Q: What does PBEsol give for S at the Σ5 (001) twist grain boundary in bcc Mo (solute coverage of one atom per 0.99 nm²) (remark: the same calculation in r2SCAN missed its lab check)?
A: The ΔE_seg for the most stable segregation site, bulk Mo substitutional reference (negative = attractive) is -2.34 eV.